First-principles data

formula  symmetry  case  theory  remark  emission width at 300 K (hole capture at charge +1) [eV]
trigonal Ge1 Mg1 O6 Te1  P-31c, no. 163  antisite tellurium on the germanium sublattice ($\mathrm{Te_{Ge}}$)  r²SCAN with HSE06 band edges  further charges may be stable  0.79